When Fe2LaSbAs [Cmcm, no. 63] is calculated with PBEsol (remark: without LO-TO splitting), the highest optical phonon frequency at Γ is 281 cm^-1.
When ordered ZnS0.25Se0.75 [P3m1, no. 156] is calculated with HSE06, the cell volume per atom is 22.4 A^3/atom.